First-principles data

formula  symmetry  case  method  remark  b(⁹¹Zr) (axial hf coupling, A∥ = a + 2b) [MHz]
monoclinic zirconium dioxide  P2₁/c  Zr-site Sr paired with O-site F, charge 0, spin 1/2, on the O site with 3 Zr at a mean 2.09 Å, about C1 symmetry, nucleus: Zr with 7 O at 1.99 to 2.37 Å, 2.12 Å from the atom with the most spin  PBEsol on HSE06 geometries  this charge is never the stable one; the isotropic part lacks core polarization  -1.49